At the BEEF-vdW level, the neutral point defect Co_Ru in intermetallic RuCo2Cu in P4/mmm (32-atom cell) shows a density of states within about 0.4 eV of the Fermi level of 1.113 states/eV per atom, a spin polarisation near the Fermi level of -40.42 %, a net spin moment of the cell of 38.77 μB and a largest spin moment on one atom of 1.785 μB.
At the r²SCAN+rVV10 level, the (100) surface of Na2PtS2 in Cmc21 (5.3 Å film) shows a surface energy of 1.38 J/m2.
According to r2SCAN, Ca3Mn2CoRu3P6 in F222 has a computed band gap of 0.00 eV.
According to r²SCAN+rVV10, Sc2FeSiGe in Imm2 (remark: doubtful: it includes the strain energy of another functional's geometry) has an energy of mixing from FeSc2Si2 and FeSc2Ge2 in the Immm structure of 30.29 meV/atom.
According to LDA, ordered Ti0.5Hf0.5S2 in C2/m has a computed band gap of 0.21 eV.
According to r²SCAN-L, the neutral point defect v_Nb in tantalum niobium vanadium nitride (Ta2NbVN4) in Pmm2 (32-atom cell) has a density of states within about 0.4 eV of the Fermi level of 0.264 states/eV per atom, a spin polarisation near the Fermi level of 18.05 %, a net spin moment of the cell of 1.456 μB and a largest spin moment on one atom of 0.387 μB.
According to LDA, PdAuBi6 in R-3 has a density of states within about 0.2 eV of the Fermi level of 0.522 states/eV per atom.
According to HSE06, NbV2Ir5 in Amm2 has a volume of 14.1 Å³/atom.
According to r²SCAN+SOC, the point defect Hf_Y (next to 4 Al and 4 Zn) in intermetallic Y4ZnAl3 in P4/mmm (25% Hf) has a density of states within about 0.4 eV of the Fermi level of 0.498 states/eV per atom.
At the HSE06 level, the point defect Cl_O (4-fold site) in calcium copper oxide (CaCu2O3) in Pmmn (1 in 24) (remark: doubtful: the cells may differ in a second way, such as a distortion that only some of them made, so their differences needn't come from the stated change) shows a substitution energy of 0.64 eV.
According to PBEsol, InAl5PAs5 in R3 has a formation energy of -0.40 eV/atom.
According to HSE06, Na2MoWIn4F12 in I4/mmm (remark: doubtful: a missing or small moment may come from starting with too little spin, or none) has a largest spin moment on one atom of 2.573 μB.